## Au3Ag2In3 [P63/mcm]
DFT (r2SCAN) results
formation enthalpy: -0.19 eV atom⁻¹

## Sc3Pd2In3 [P-62m], (10-10) surface, 6.4 Å film
hybrid DFT (HSE06) results
density of states within about 0.2 eV of the Fermi energy: 0.632 states/eV per atom